Simulation summary

Compound	Space group	Theory	Formation energy [eV/atom]
B2C17N5	No. 8	r2SCAN+rVV10	-0.13
Zn5InTe6	R3m	r2SCAN	-0.52
LiFe6Ge6	No. 71	r2SCAN	-0.10
LiScO2	R-3m	r2SCAN	-3.20
Ca4TiN4	No. 63	r2SCAN	-1.11
In8As7PS32	P-4	r2SCAN+rVV10	-0.33
CuScTiSe2S2	No. 91	r2SCAN	-1.42
FeVSi22O48	P1	r2SCAN	-2.93
RbGa3F8	P4/nmm	r2SCAN+rVV10	-2.80
CaY7Mn7ThO24	No. 1	r2SCANh	-3.10
MgAl2GeAs4	No. 121	r2SCAN	-0.48
PtN2	Pa-3	r2SCAN+rVV10	0.27